Simulation summary

compound	space group	system	theory	remark	result
Fe<sub>2</sub>RhPt<sub>8</sub>	C2/m	-	r2SCAN + spin-orbit coupling	-	MAE per unit volume 4.21 MJ/m³; E<sub>MCA</sub> 2.1 meV per magnetic atom; anisotropy field 14 T; magnetic hardness parameter κ 3.15; upper limit of the energy product 106 kJ/m³
Ni<sub>5</sub>Ir	Amm2	-	r2SCAN	-	electric field gradient (EFG) V<sub>zz</sub> at iridium nuclei -7.18 ×10²¹ V/m²; EFG asymmetry parameter η at the Ir site 0.04; abs(C<sub>Q</sub>) for Ir 142 MHz; frequency of the uppermost Ir NQR line 70.9 MHz
Ba<sub>2</sub>Pt<sub>3</sub>AuGe<sub>4</sub>	P-4m2	-	r2SCAN	-	electric field gradient (EFG) V<sub>zz</sub> at gold nuclei 9.89 ×10²¹ V/m²; EFG asymmetry parameter η at the Au site 0.00
T-YNbO<sub>4</sub>	-	W<sub>Nb</sub> center, under the most favorable growth conditions for the defect	r2SCAN with HSE06 band edges	-	formation energy with the Fermi level at midgap -0.92 eV
zircon LuVO<sub>4</sub>	-	holes in the valence band	HSE06 + spin-orbit coupling	-	absolute Seebeck coefficient S(T = 300 K) at doping level N = 1e+18 cm⁻³ 715 μV/K; absolute Seebeck coefficient S(T = 300 K) at doping level N = 1e+19 cm⁻³ 517 μV/K; absolute Seebeck coefficient S(T = 300 K) at doping level N = 1e+20 cm⁻³ 320 μV/K; absolute Seebeck coefficient S(T = 300 K) at doping level N = 1e+21 cm⁻³ 140 μV/K
Zr<sub>4</sub>IrPd	Cmmm	iridium-193 Mössbauer spectra	r2SCAN	-	Ir quadrupole splitting -2.34 mm/s; electric field gradient (EFG) V<sub>zz</sub> at iridium nuclei -15.2 ×10²¹ V/m²; EFG asymmetry parameter η at the Ir site 0.05
BaSiN2	Cmce	interstitial N	r2SCAN with HSE06 band edges	-	N<sub>unpaired</sub> (q = +1) 2; N<sub>unpaired</sub> (q = -3) 0.00
BaNi<sub>3</sub>Cu<sub>2</sub>	P6/mmm	-	r2SCAN + spin-orbit coupling	-	MAE per unit volume -0.35 MJ/m³; E<sub>MCA</sub> -0.067 meV per magnetic atom
Ca<sub>2</sub>LaNi<sub>6</sub>Pt<sub>3</sub>	R-3m	-	r2SCAN + spin-orbit coupling	-	MAE per unit volume 1.47 MJ/m³; E<sub>MCA</sub> 0.30 meV per magnetic atom
ZrP<sub>2</sub>	Pnma	-	r2SCAN + spin-orbit coupling	The undoped crystal's own electrons and holes change the coefficient by 10 μV/K or more up to 10²¹ per cm³ at 300 K, up to 10²¹ at 600 K and up to 10²¹ at 900 K, and the second set's often at heavier doping and lower temperature too. Those values, of which some even have their sign reversed, hang on the overlap, and on giving electrons and holes the same relaxation time. r2SCAN can close a real gap. HSE06 gives these bands no gap	intrinsic S at 300 K -2 μV/K; intrinsic S at 600 K -8 μV/K
Ba2BiO4	P1	Cl on O's site, site 1a at 0.63 0.63 0.18, in the growth that favours it most	r2SCAN with HSE06 band edges	-	formation energy E<sub>f</sub> of the defect with charge +1 for a Fermi level at the top of the valence band 1.19 eV
Zr<sub>5</sub>NiSb<sub>3</sub>	P6<sub>3</sub>/mcm	neutral V<sub>Sb</sub> center, under antimony-rich conditions	r2SCAN	ends as Ni on Sb's site beside a vacancy of Ni	change in total magnetic moment 0.0 μB
Ca<sub>4</sub>IrAg	C2/c	-	r2SCAN	-	electric field gradient (EFG) V<sub>zz</sub> at iridium nuclei -30.4 ×10²¹ V/m²; EFG asymmetry parameter η at the Ir site 0.10; abs(C<sub>Q</sub>) for Ir 600 MHz; frequency of the uppermost Ir NQR line 301 MHz
CoPSe	Pbca	-	r2SCAN + spin-orbit coupling	The undoped crystal's own electrons and holes change the coefficient by 10 μV/K or more up to 10¹⁹ per cm³ at 900 K, and the second set's often at heavier doping and lower temperature too. Those values hang on the gap, and on giving electrons and holes the same relaxation time. r2SCAN usually makes a gap too narrow	intrinsic S at 900 K 22 μV/K
tetragonal Zn<sub>3</sub>P<sub>2</sub> (001)/cubic ZnGa<sub>2</sub>O<sub>4</sub> (100) heterostructure	-	-	r2SCAN+rVV10 with HSE06 band edges	this method missed its lab check	valence band offset of the film with respect to the substrate 2.50 eV; conduction band offset of the film with respect to the substrate -0.75 eV
Y<sub>5</sub>Cu<sub>2</sub>Zn	I4/mcm	-	r2SCAN	-	abs(C<sub>Q</sub>) for Zn 2.67 MHz; frequency of the uppermost Zn NQR line 0.802 MHz